{"formula": "low-density non-crystalline InGaZnO4 (mass density 5.24 g/cm³)", "case": "Zn atom (bonded to 4 O at 1.89 to 2.18 Å), defect-free, quenched sample 3", "xc": "r2SCAN", "remark": "such values missed their lab check; a learned potential made the glass", "C_Q(⁶⁷Zn) [MHz]": 28.4, "quadrupolar asymmetry": 0.72}